Rb2CdI3Cl in Immm by DFT-PBEsol (remark: doubtful: the cell and its end members may not have kept one structure) -> energy of mixing from Rb2CdCl4 and Rb2CdI4 in the I4/mmm structure -1.702 meV/atom